[HSE] HfO2 (Pca21), La on Hf's site next to Zr on Hf's site, charge 0, spin 1/2, about C1 symmetry, nucleus: Hf with 7 O at 2.02 to 2.25 Å, 2.1 Å from the atom with the most spin (remark: a lower, rearranged state exists; the electron may be partly the host's own; the isotropic part lacks core polarization): ¹⁷⁷Hf Fermi contact hyperfine interaction = -25.2 MHz, ¹⁷⁷Hf dipolar HFC A_dip (A∥ = A_iso + 2A_dip) = -0.88 MHz